Computed values

We ran r²SCAN on In2GaSb3 [P3m1] and found that its volume is 33.2 Å³ per atom.